Simulation summary

α-Al2O3, Pt-for-Al substitution, charge +2, spin 1/2, about C1 symmetry, nucleus: Al with 6 O at 1.84 to 1.97 Å, 3.35 Å from the atom with the most spin by HSE06 => ²⁷Al quadrupolar coupling constant -1.96 MHz, ηQ 0.37, ∫(ρ↑ − ρ↓) dV over the atom's Voronoi cell -0.003 electrons, l = 0 projected spin population in the atom's PAW sphere -0.001 electrons, local p-channel spin population (PAW-sphere projection) -0.002 electrons, d-projected spin magnetization within the atom's PAW sphere -0.001 electrons
diffusion of the O self-interstitial along the (110) twin boundary in monoclinic HfO2, charge -2 by GGA-PBEsol (remark: the same calculation in r2SCAN missed its lab check; no finite-size charge correction) => migration energy along [001] 0.43 eV, in-plane migration barrier perpendicular to [001] 0.90 eV, lowest-direction migration energy relative to bulk 0.21 eV
amorphous ternary oxide containing indium and gallium in a mole ratio of 1 to 5, O atom (bonded to 3 Ga; 2.67 Å from the defect) at an O vacancy (charge +2; the missing O was bonded to 1 In and 2 Ga; nearest metals In at 1.9 Å, Ga at 2.0 Å, Ga at 2.6 Å, Ga at 2.7 Å and In at 3.3 Å) by HSE06 on r2SCAN geometries (remark: such values missed their lab check; a learned potential made the glass; includes a lasting rearrangement of the glass) => nuclear quadrupole coupling constant C_Q of ¹⁷O 5.83 MHz
zinc blende ZnO with Y on 4.17% of the cation sites and compensating vacancies on 2.08% of the cation sites, stress-free, one quasi-random Zn45Y2O48 cell by r2SCAN+rVV10 => mean atomic charge of Zn from Bader analysis 1.28 e, mean atomic charge of Y from Bader analysis 2.20 e, mean atomic charge of O from Bader analysis -1.29 e
beta-Ga2O3 (C2/m), O vacancy defect complexed with a Be-for-Ga substitution, charge -1, at a 6-fold site of Ga and a 3-fold site of O, C1 but nearly Cs symmetry by PBEsol at r2SCAN's lattice => mean separation of the defect's beryllium atom from 3 neighbouring oxygen atoms 1.593 Å
reaction of PtF6 with HBr to form PtBrF5 and HF in the gas phase by PBE0-D3(BJ)//ωB97X-D3(BJ) (remark: the same calculation in ωB97M-V missed its lab check on transition metals' reaction enthalpies; strong spin-orbit coupling is left out) => ΔH_rxn at 298 K -121.9 kJ/mol
SiHMe3 adsorbed on hydroxylated bixbyite Y2O3(111), with 3.1 bridging OH per nm², coverage 0.52 per nm², reacted: split into SiC3H9 (on O) and H (on Y), 1 Si-H bond opened by HSE06-D3//r2SCAN+rVV10 (remark: not checked against measurements; other products may be lower) => adsorption energy with surface reaction, referenced to the gas-phase molecule (exothermic negative) -1.49 eV
Co (Fm-3m), Cl atom adsorption on the (111) surface, unreconstructed, with the B step (close-packed, with a triangular microfacet), on the vicinal (332) surface with terraces 11.3 Å wide, one Cl per 7.3 Å of step, with Cl in the terrace's middle, in an fcc hollow, bonded to 3 Co of the terrace by r2SCAN+rVV10 on rescaled PBEsol geometries (remark: not checked against measurements) => ΔE vs. lowest-energy terrace site 0.09 eV
C (Fd-3m), substitutional Cd, charge -2 by r²SCAN (remark: such values missed their lab check; one k-point can split like atoms by about 0.3 eV) => mean C 1s BE shift vs. defect-free bulk in the initial-state approximation (3 atoms 1.9 Å from the defect centre, lower-valued of 2 groups at this distance) -4.23 eV, C 1s BE shift vs. defect-free bulk in the initial-state approximation (single atom 1.9 Å from the defect centre, higher-valued of 2 environments at this distance) -4.16 eV, average change in carbon 1s binding energy from its perfect-crystal value for 12 atoms 2.6 Å from the defect center (initial-state approximation) -1.64 eV
pristine GaN(10-10), surface Ga atom (bonded to 3 N, and to Cl of the adsorbate; 0.1 Å below the adsorbate-free surface's top heavy atom; one of 2 alike) beside reacted Si2Cl6 (split into Cl4Si2 (on Ga and N) and 2 × Cl (on Ga)), coverage 1.01 per nm² by HSE06 ΔSCF on r2SCAN+rVV10 geometries (remark: its lab check passed, but had no case like this; other products may be lower) => gallium 2p3/2 core-electron binding energy shift (ΔCEBE) from the same level in the substrate 1.34 eV
Ir(acac)(CO)2 adsorbed on Ir(211) precovered with 6.6 CH3 per nm², 1.82 nm² cell, acac: acetylacetonate by RPBE//rev-vdW-DF2 (remark: the same calculation in rev-vdW-DF2 missed its lab check on clean surfaces) => energy of adsorption (negative = exothermic) 2.44 eV, weakening of adsorption relative to the clean surface (positive if weaker) 4.41 eV
amorphous ternary oxide containing gallium and zinc in a mole ratio of 5 to 1, O atom (bonded to 3 Ga; 2.81 Å from the defect) at interstitial H (charge -1; as H on metal; nearest metals Ga at 1.5 Å, Ga at 2.5 Å, Ga at 2.8 Å, Ga at 2.9 Å and Ga at 2.9 Å) by HSE06 on r2SCAN geometries (remark: such values missed their lab check; a learned potential made the glass; usually not the lowest form at this charge; includes a lasting rearrangement of the glass) => nuclear quadrupole coupling constant C_Q of ¹⁷O 5.90 MHz
GaF3(01-12) (5-fold-coordinated site), reaction Ga* + 3 F* + 3 H(Me2amd)(g) → Ga vacancy + Ga(Me2amd)3(g) + 3 HF(g) (Me2amd = N,N'-dimethylacetamidinate) at a top Ga atom (originally bonded to 5 F), 2.01 nm² cell by rev-vdW-DF2//r2SCAN+rVV10 (remark: r2SCAN+rVV10 missed its lab check on which materials etch) => overall energy of reaction per atom etched 3.84 eV
(0001) face of beta-Si3N4 carrying 6.0 NH2 sites and 6.0 NH sites per nm², band of the Si-N stretch of NH2 bonded to Hf and Si (the higher in wavenumber of 2 such; one mode per cell) at the reacting site after the step N-H* + N-Hf(NH2)3* → (N)2Hf(NH2)2* + NH3 (earlier: HfCl4 binds at N-H and loses Cl as HCl, then NH3 replaces the grafted group's Cl with NH2, releasing HCl (three times)), 1.5 nm² cell by rev-vdW-DF2 (remark: the product may have lower forms) => average interatomic distance in the bonds that stretch 1.764 Å
gas-phase dissociative ionization e⁻ + BBr3(NHMe2) → BBr3⁺ + HNMe2 + 2 e⁻ by r2SCAN-D4//ωB97X-D3(BJ) (remark: not checked against measurements) => 0 K thermochemical threshold energy 11.51 eV
Se2W, Se primary knock-on atom (PKA), 2H polytype, bonded to 3 W, 168-atom cell at 0 K, at r2SCAN+rVV10's lattice, kicked about 3° off [11-20], 47° from pointing at a bonded neighbour, on a line that passes 0.2 Å from the Se atom 3.3 Å ahead, one trajectory after a recoil of 29.7 eV by r2SCAN molecular dynamics => final N_vac(Se) 1, final N_vac(W) 0.00, number of surviving interstitials, off-site atoms and antisites 1, number of atoms relocated to another lattice site of their own species 2, final PKA displacement 3.2 Å